First-principles data

Q: What does r2SCAN+rVV10 give for Fe2I5Br (space group Cm) (constrained to the Ir2I5Br lattice)?
A: The largest local magnetic moment (spin contribution) is 3.844 μB.

Task: estimate the LDA result for SrOsF6 (space group R-3m).
Answer: largest local magnetic moment (spin contribution) 1.540 μB